DFT results

RuAl (#221), Ta$_{\mathrm{Ru}}$ defect by r2SCAN (remark: not checked against measurements) => solution energy of Ta relative to bulk Ta and bulk Ru 0.52 eV
organosilicate glass (SiCOH) in porous form (methyl:Si = 2:3, cell formula Si$_{27}$C$_{18}$O$_{45}$H$_{54}$), one He atom, lowest-energy interstitial site of one cell, centre 2.78 Å from the nearest pristine host atom, shortest contact with the host He···H 2.80 Å by PBE0-D3(BJ) on r2SCAN+rVV10 geometries (remark: not checked against measurements; the glass is a bond-switching model) => dissolution energy (referenced to the free gas, negative if favorable) -0.03 eV
Si$_{46}$N$_{32}$C$_{26}$H$_{28}$ model of a-SiCN:H at 21 at% H, one NO molecule, lowest-energy interstitial site of one cell, centre 2.15 Å from the nearest pristine host atom, shortest contact with the host N···H 2.45 Å by rev-vdW-DF2 on r2SCAN+rVV10 geometries (remark: not checked against measurements; the glass is a bond-switching model; bonds of the glass change; the search can miss sites where the gas takes an electron or reacts; for the intact gas, which may also react with the glass) => dissolution energy (referenced to the free gas, negative if favorable) -0.57 eV
reduced-density amorphous SiO$_{2}$, one triplet O2 molecule, at the minimum-energy site of one simulation cell, centre 3.15 Å from the closest atom of the guest-free glass, closest contact O···O = 3.11 Å by rev-vdW-DF2 on r2SCAN+rVV10 geometries (remark: not checked against measurements; the glass is a bond-switching model; the search can miss sites where the gas takes an electron or reacts) => dissolution energy (referenced to the free gas, negative if favorable) -0.25 eV
Al3Sc (Pm-3m), interstitial F, most stable site, F taken from HF with release of H2 by PBEsol on rescaled r2SCAN geometries (remark: not checked against measurements) => dissolution energy neglecting zero-point vibrations 0.90 eV, ZPE-corrected solution energy (ZPE from r2SCAN) 0.84 eV
CuAl$_{2}$ (#140), Pt$_{\mathrm{Al}}$ defect, rich limits from the elemental reference phases or the onset of spontaneous vacancy formation, neglecting secondary compound phases by optB86b-vdW on r2SCAN geometries (remark: not checked against measurements) => solution energy of Pt under Cu-rich conditions, relative to bulk Pt -0.94 eV, solution energy of Pt under Al-rich conditions, relative to bulk Pt -0.71 eV
TiAlN$_{2}$ (#141), O at a vacancy trap on the N sublattice, O next to 3 Al and 3 Ti, including the vacancy's formation, O taken from O2 gas, removed N referred to the pure element by r2SCAN (remark: not checked against measurements) => dissolution energy neglecting zero-point vibrations -1.72 eV, ZPE-corrected solution energy -1.70 eV
TaN (#187), Ti$_{\mathrm{Ta}}$ defect by RPBE on r2SCAN geometries (remark: not checked against measurements) => solution energy of Ti relative to bulk Ti and bulk Ta -0.75 eV
Ta$_{4}$N$_{3}$ (#139), Ni$_{\mathrm{N}}$ defect, ordered alloy, lowest-energy inequivalent site, rich limits from the pure elements or spontaneous vacancy formation, competing phases ignored by optB86b-vdW on r2SCAN geometries (remark: not checked against measurements) => solution energy of Ni under Ta-rich conditions, relative to bulk Ni 2.61 eV, solution energy of Ni under N-rich conditions, relative to bulk Ni 3.67 eV
Si$_{36}$F$_{8}$O$_{68}$ model of FSG (SiOF) containing 7 atom % F, one H2 molecule, lowest-energy interstitial site of one cell, centre 2.97 Å from the nearest pristine host atom, shortest contact with the host H···F 2.71 Å by r2SCAN+rVV10 (remark: not checked against measurements; the glass is a bond-switching model) => dissolution energy (referenced to the free gas, negative if favorable) -0.13 eV, change in zero-point energy on dissolution 0.06 eV
TiSi$_{2}$ (#70), Br$_{\mathrm{i}}$ defect, lowest-energy site, Br kicks out Si and occupies its site, Br coordinated by 5 Ti and 10 Si, host Si displaced off-lattice, Br referenced to HBr with H$_{2}$ as by-product by r2SCAN (remark: not checked against measurements) => dissolution energy neglecting zero-point vibrations 4.48 eV, ZPE-corrected solution energy 4.49 eV
Ti$_{2}$AlN (#194), Cu$_{\mathrm{i}}$ defect by optB86b-vdW on r2SCAN geometries (remark: not checked against measurements) => impurity formation energy of Cu with μ_Cu = E$_{bulk}$(Cu) 1.15 eV
amorphous Al2SiO5, one triplet O2 molecule, at one cell's lowest site, centred 2.72 Å from the nearest atom of the undisturbed glass, closest contact O to Al 2.67 Å by rev-vdW-DF2 on r2SCAN+rVV10 geometries (remark: not checked against measurements; a learned potential made the glass; the search can miss sites where the gas takes an electron or reacts) => dissolution energy (referenced to the free gas, negative if favorable) -0.22 eV
TiAl3 (I4/mmm), H trapped at a vacancy of Al, the lowest of the inequivalent Al sites, H next to 2 Ti and 2 Al, including the vacancy's formation, H taken from H2 gas, removed Al referred to the pure element by PBEsol on rescaled r2SCAN geometries (remark: not checked against measurements) => dissolution energy neglecting zero-point vibrations 2.01 eV, ZPE-corrected solution energy (ZPE from r2SCAN) 2.02 eV
single interstitial Ti atom in a-W$_{2}$C, optimized from starting points in the largest free-volume pockets, avg. over sites by RPBE on r2SCAN geometries (remark: not checked against measurements; a learned potential made the glass; the glass settled further at some sites) => solution energy with bulk titanium as the reference state -0.74 eV
Si$_{4}$O$_{5}$N$_{2}$ in the amorphous state, one CO2 molecule, lowest-energy interstitial site of one cell, centre 2.7 Å from the nearest pristine host atom, shortest contact with the host C···O 2.74 Å by r2SCAN on r2SCAN+rVV10 geometries (remark: not checked against measurements; a learned potential made the glass; for the intact gas, which may also react with the glass) => dissolution energy (referenced to the free gas, negative if favorable) -0.08 eV
NiAl (Pm-3m), Mg on Al's site, rich limits set by the pure elements or spontaneous vacancies, ignoring other compounds by optB86b-vdW on r2SCAN geometries (remark: not checked against measurements) => solution energy of Mg under Ni-rich conditions, relative to bulk Mg -0.42 eV, solution energy of Mg under Al-rich conditions, relative to bulk Mg 0.65 eV
an extra Cu atom in amorphous TaC, relaxed from the largest voids, mean over sites by r2SCAN (remark: not checked against measurements; a learned potential made the glass; the glass settled further at some sites) => solution energy with bulk copper as the reference state -0.03 eV
added Sn atom in organosilicate glass (SiCOH), methyl-to-silicon ratio 2:3, charge q = +2, E$_{F}$ − E$_{VBM}$ = E$_{g}$/2, mean of the per-cell minimum-energy sites by HSE06 on r2SCAN geometries (remark: not checked against measurements; the glass is a bond-switching model) => solution energy referenced to the isolated Sn atom 0.38 eV
HfN (Fm-3m), Ag on N's site, rich limits set by the pure elements or spontaneous vacancies, ignoring other compounds by optB86b-vdW on r2SCAN geometries (remark: not checked against measurements) => solution energy of Ag under Hf-rich conditions, relative to bulk Ag 5.25 eV, solution energy of Ag under N-rich conditions, relative to bulk Ag 6.91 eV
WSi$_{2}$ (#139), Na$_{\mathrm{i}}$ defect by PBEsol on r2SCAN geometries (remark: not checked against measurements; may not be converged with the cell's size; it pushes an atom of Si off its site) => impurity formation energy of Na with μ_Na = E$_{bulk}$(Na) 8.24 eV
TaC (#225), Li$_{\mathrm{Ta}}$ defect by PBEsol on r2SCAN geometries (remark: not checked against measurements; may not be converged with the cell's size) => solution energy of Li relative to bulk Li and bulk Ta 1.83 eV
MoSi$_{2}$ (#139), Li$_{\mathrm{Si}}$ defect by RPBE on r2SCAN geometries (remark: not checked against measurements; may not be converged with the cell's size) => solution energy of Li relative to bulk Li and bulk Si 0.87 eV
ZrB$_{2}$ (#191), W$_{\mathrm{Zr}}$ defect by r2SCAN (remark: not checked against measurements; may not be converged with the cell's size) => solution energy of W relative to bulk W and bulk Zr 2.94 eV
amorphous hydrogenated carbon (a-C:H) containing 36 at.% hydrogen (C$_{96}$H$_{54}$ model), one HCl molecule, at the minimum-energy site of one simulation cell, centre 2.35 Å from the closest atom of the guest-free glass, closest contact H···H = 2.25 Å by rev-vdW-DF2 on r2SCAN+rVV10 geometries (remark: not checked against measurements; the glass is a bond-switching model; for the intact gas, which may also react with the glass) => dissolution energy (referenced to the free gas, negative if favorable) -0.25 eV
Ru (#194), Cu$_{\mathrm{Ru}}$ defect by r2SCAN (remark: not checked against measurements) => impurity formation energy of Cu with μ_Cu = E$_{bulk}$(Cu) 0.94 eV
single interstitial Co atom in a-Si$_{2}$N$_{2}$O, charge q = +2, E$_{F}$ − E$_{VBM}$ = E$_{g}$/2, mean of the per-cell minimum-energy sites by r2SCAN (remark: not checked against measurements; a learned potential made the glass; the guest binds to a flaw of the glass in some cells; the glass settled further in some cells) => solution energy with bulk cobalt as the reference state 3.50 eV, solution energy referenced to the isolated Co atom -1.13 eV
amorphous SiOCN with 11% H (modelled as Si40O40N18C10H14), one CH4 molecule, at one cell's lowest site, centred 2.94 Å from the nearest atom of the undisturbed glass, closest contact H to H 2.45 Å by r2SCAN on r2SCAN+rVV10 geometries (remark: not checked against measurements; the glass is a bond-switching model) => dissolution energy (referenced to the free gas, negative if favorable) -0.13 eV
extra Bi atom in OSG (SiCOH) in which one quarter of the bridges are CH$_{2}$, q = 0, average of the lowest-energy sites of the cells by r2SCAN+rVV10 on r2SCAN geometries (remark: not checked against measurements; the glass is a bond-switching model) => solution energy with bulk bismuth as the reference state 2.07 eV, solution energy referenced to the isolated Bi atom -0.47 eV
WN (#221), Al$_{\mathrm{N}}$ defect by RPBE on r2SCAN geometries (remark: not checked against measurements) => heat of solution of aluminum (references: bulk Al, N$_{2}$) 0.90 eV
organosilicate glass (SiCOH) with CH2 as a quarter of its bridges (modelled as Si32C16O48H32), one NO molecule, at one cell's lowest site, centred 2.93 Å from the nearest atom of the undisturbed glass, closest contact N to O 2.76 Å by r2SCAN on r2SCAN+rVV10 geometries (remark: not checked against measurements; the glass is a bond-switching model; the search can miss sites where the gas takes an electron or reacts) => dissolution energy (referenced to the free gas, negative if favorable) -0.14 eV
phosphorus-doped oxide (PSG) with 1 P per 8 Si (Si$_{32}$P$_{4}$O$_{74}$ cell), one CO molecule, lowest-energy interstitial site of one cell, centre 3.19 Å from the nearest pristine host atom, shortest contact with the host C···O 3.13 Å by PBE0-D3(BJ) on r2SCAN+rVV10 geometries (remark: not checked against measurements; the glass is a bond-switching model) => dissolution energy (referenced to the free gas, negative if favorable) -0.35 eV